Calculated properties

At the HSE06 (relaxed in HSE06) level, F_O in amorphous In-Ga-Zn-O (In:Ga:Zn = 1:2:1) (at an O site originally bonded to Ga at 1.84 Å, Zn at 1.92 Å, In at 2.10 Å) (remark: a learned potential made the glass; not checked against measurements; one site in one model; includes a lasting rearrangement of the glass) shows a Fermi level, counted upwards from the conduction band minimum, at which the ion takes two electrons and parts into a neutral O vacancy and a distant ion (charge +1) of 0.75 eV.

At the HSE06 on r²SCAN geometries level, an O atom (bonded to 1 In and 2 Ga; 2.52 Å from the defect) at an O vacancy (charge +2; the missing O was bonded to 1 In and 2 Ga; nearest metals Ga at 2.2 Å, Ga at 2.3 Å, In at 2.5 Å, Ga at 2.8 Å and Ga at 3.6 Å) in amorphous InGaO_x (In/Ga = 1/1) (remark: such values missed their lab check; a learned potential made the glass) shows a ¹⁷O C_Q of 6.73 MHz.

At the PBEsol level, the band of the O-H stretch of hydrogen-bonded OH bonded to two Al and Ru (the higher in wavenumber of 2 such; one mode per cell) at the reacting site after the step O-H* + Ru(EtCp)2 → O-Ru(EtCp)* + EtCpH on hydroxylated α-Al2O3(0001) with a bridging OH density of 15.3 nm⁻² (1.4 nm² cell) (remark: not checked against measurements; the product may have lower forms) shows an out-of-plane IR intensity per cell of 9.4 km/mol.

According to transition-state theory with Eckart tunneling on r²SCAN-D4//ωB97X-D3(BJ), the gas-phase reaction Hf(N(CH3)2)3Cp + cyclo[NHSiH2NHSiH2] → Hf(NHSiH2NHSiH2(cyclo[CHCHCHCHCH]))(N(CH3)2)3 (second reactant: a molecular model of a silazane ring of two Si; surface modeled: silicon nitride) (remark: not checked against measurements; another of the model's groups binds in the highest saddle, which may lie too low; a structure keeps a stray imaginary mode; part of the path wasn't followed, so the barrier may be higher) has a log10 of the high-pressure-limit rate constant (cm³ molecule⁻¹ s⁻¹) at 100 °C of -24.7, a log10 of the high-pressure-limit rate constant (cm³ molecule⁻¹ s⁻¹) at 200 °C of -23.0, a log10 of the high-pressure-limit rate constant (cm³ molecule⁻¹ s⁻¹) at 300 °C of -21.8 and a log10 of the high-pressure-limit rate constant (cm³ molecule⁻¹ s⁻¹) at 400 °C of -21.0.